First-principles data

Fe1 Pd1 Sb4 (space group P2/m) was studied in r²SCAN, where its cell volume per atom equals 22.1 Å³/atom.
Within r2SCAN+U+rVV10 fit to orders, Monte Carlo, RbMnCl3 (space group Pm-3m) is found to have a T_N (fit to magnetic configurations) of 104 K. Experimentally, it has a Néel temperature of 112.5 K (cubic, high-pressure phase).
K2 Li3 Mn1 S4 (space group Ibam) was studied in r²SCAN, where its ΔHf equals -1.31 eV/atom.
Within r2SCAN+U, Cl3 Na1 V1 (space group Cmcm) is found to have a cell volume per atom of 25.1 Å³/atom.